formula & case & theory & remark & shortest bond from adsorbate H to surface Ta [Å] & shortest bond from adsorbate H to surface Al [Å] \\
\hline
atomic H adsorbed on Al-terminated Al3Ta(110) precovered with 8.6 CH3O per nm² & 1.4 nm² cell & rev-vdW-DF2 & the layer has a lower arrangement that the search missed & 1.83 & 2.02 \\